Computed values

We ran DD-RSH-CAM+SOC on Cs substituting for K in K2Pb2Ge2O7 (P-3) (1 in 6) and found that its computed widest gap near the Fermi level is 5.264 eV and its computed gap between filled and empty levels is 5.264 eV.
We ran HISS on the (10$\bar{1}$0) Cu$_{2}$Al surface (P$\bar{3}$m1) (14.2 Å thick layer) (remark: doubtful: the cells may differ in a second way, such as a distortion that only some of them made, so their differences needn't come from the stated change) and found that its density of states within about 0.2 eV of the Fermi level is 0.229 states/eV per atom.
When CaCoF$_{4}$ (I4$_{1}$/a) is calculated with hybrid DFT (HSE06), the volume is 13 Å³ per atom.
When the (100) surface of Y2Pd2Cu3 (C2/m) (13.3 Å film) is calculated with PBEsol+DMFT, the largest lasting moment of a d shell in the paramagnet is 0.013 μB, the largest instantaneous moment of a d shell is 0.636 μB and the mass enhancement of the quasiparticles is 1.001.
We ran BEEF-vdW on a Ba dopant on a Sr site in SrCuZn$_{3}$ (C2/c) (substituted fraction x = 1/6) and found that its density of states within about 0.4 eV of the Fermi level is 0.533 states/eV per atom.
We ran rMS-RPBEl on the (110) Zr$_{2}$NbIn surface (P4/mmm) (7.5 Å thick layer) and found that its work function is 4.0 eV.
When a Hf dopant on a Nb site (3-fold site) in Nb$_{4}$GaC$_{3}$ (P6$_{3}$/mmc) (4.17% Hf doping) is calculated with hybrid DFT (HSE06), the density of states within about 0.4 eV of the Fermi level is 0.224 states/eV per atom.
When a Cl dopant on a S site in ordered CuGa$_{0.5}$Al$_{0.5}$SSe (C2) (12.5% Cl doping) is calculated with DFT-PBEsol, the net spin moment of the cell is 0.926 μB and the largest spin moment on one atom is 0.217 μB.
When the (100) surface of VNbO4 (Cmm2) (9.9 Å film) is calculated with DFT (r2SCAN) (remark: doubtful: the cell isn't fully relaxed), the density of states within about 0.2 eV of the Fermi level is 0.295 states/eV per atom, the spin polarisation near the Fermi level is 98.17 % and the largest spin moment on one atom is 1.935 μB.
We ran DFT (r2SCAN) on Sc$_{4}$Pb$_{3}$Ge$_{5}$ (Cm) and found that its volume is 21 Å³ per atom.
We ran HISS on the (11$\bar{2}$0) ordered In$_{0.75}$Ga$_{0.25}$P$_{0.25}$As$_{0.75}$ surface (P3m1) (6.3 Å thick layer) (remark: doubtful: it includes the strain energy of another functional's geometry) and found that its surface energy is 0.6 J/m².
We ran DFT-PBEsol on Ca$_{3}$AuAl$_{3}$Ge$_{2}$ (P31m) and found that its density of states within about 0.4 eV of the Fermi level is 0.220 states/eV per atom.
When ScCr2Te4 (C2/m) is calculated with MACE-MPA-0 (machine-learned potential), the formation energy is -0.6 eV per atom.
When the (100) MnAl$_{3}$ surface (P4$_{2}$/mnm) (12.4 Å thick layer) is calculated with r2SCAN+rVV10, the work function is 3.8 eV.
We ran DFT (r2SCAN) on ordered FeSi$_{0.75}$Ge$_{0.25}$ (Im$\bar{3}$m) and found that its shear modulus (Hill average) is 107.8 GPa, its Young's modulus (Hill average) is 283.0 GPa, its energy of mixing from FeSi and FeGe in the Pm-3m structure is 32.84 meV/atom, its Poisson's ratio (Hill average) is 0.313, its longitudinal speed of sound in a polycrystal is 7.271 km/s and its transverse speed of sound in a polycrystal is 3.792 km/s.
We ran hybrid DFT (HSE06) on a Mn dopant on a Ti site in D019 Ti$_{3}$In (P6$_{3}$/mmc) (substituted fraction x = 1/18) and found that its spin polarisation near the Fermi level is -9.57 %, its net spin moment of the cell is 4.346 μB and its largest spin moment on one atom is 4.302 μB.
When the (100) YPt$_{2}$GaSi surface (P4/nmm) (4.1 Å thick layer) is calculated with DFT (r2SCAN), the density of states within about 0.2 eV of the Fermi level is 0.532 states/eV per atom.
We ran sX-LDA on the (110) alpha-lithium magnesium nitride surface (F$\bar{4}$3m) (7.0 Å thick layer) and found that its electron affinity is 2.8 eV.
When a Zn dopant on a Fe site (site 1 of 2) in iron(III) chloride (P1) (substituted fraction x = 1/8) is calculated with r2SCAN+D3(BJ) (remark: doubtful: it includes the strain energy of another functional's geometry), the substitution energy is 1.2 eV.
When a thin film exposing the (010) face of CaAuZn$_{2}$ (around 10 Å in thickness, indices relative to the ordered structure's axes, outermost Ca exchanged for Mg) is calculated with BEEF-vdW (remark: doubtful), the density of states within about 0.2 eV of the Fermi level is 0.482 states/eV per atom.
We ran SevenNet-l3i5 (machine-learned potential) on Li substituting for Mg in Ca2MgPt4Al3 (P-4m2) (1 in 4) and found that its substitution energy is 0.1 eV.
When the (110) LaYAgAl surface (P4mm) (5.0 Å thick layer) is calculated with DFT-PBEsol, the surface energy is 1.0 J/m².
When a Zr dopant on a Nb site (4-fold site) in Nb$_{3}$S (C2) (substituted fraction x = 1/24) is calculated with DFT-PBEsol, the density of states within about 0.4 eV of the Fermi level is 0.653 states/eV per atom.
When In6GaN7 (R-3) is calculated with DFT (r2SCAN), the lattice constant a is 8.605 Å and the lattice constant c is 7.974 Å.